Calculated properties

A vacancy of B next to interstitial H in BN [F-43m] (charge +1, spin 3/2, about C3v symmetry, nucleus: B with 4 N at 1.53 to 1.57 Å, 1.53 Å from the atom with the most spin, mean of 3 alike) was studied in PBEsol on HSE06 geometries (remark: a state with opposed spins is lower; not HSE06's ground state; not a gapped ground state in this method), where its ¹¹B Fermi contact term A_iso equals -4.72 MHz, its A_dip(¹¹B) (A∥ = A_iso + 2A_dip) equals 0.77 MHz, its ¹¹B quadrupolar coupling constant CQ equals 0.33 MHz and its local spin population from Voronoi analysis equals 0.000 electrons.